Q: What does GGA-PBEsol give for a (010)-oriented surface of Bi$_2$PdRuHf$_2$ in I$\bar{4}$2d, No. 122 (film 9.0 angstroms in thickness)?
A: The surface energy is 1.46 J/m2.

Task: estimate the r2SCAN meta-GGA result for a (001)-oriented surface of Ni$_2$Mo in I4/mmm, No. 139 (film 5.4 angstroms in thickness).
Answer: density of states within about 0.2 eV of the Fermi level 0.921 states/eV per atom

Task: estimate the PET-OMat-S (machine-learned potential) result for Bi$_4$La$_4$Cs$_4$SeS in Cmmm, No. 65.
Answer: volume 45.7 Å³/atom

Task: estimate the MS-PBEl result for $\mathrm{Pd_{Al}}$ in beta1-AlCu$_3$ in Fm$\bar{3}$m, No. 225 (1/8 substitution) (remark: doubtful: it includes the strain energy of another functional's geometry).
Answer: substitution energy 0.61 eV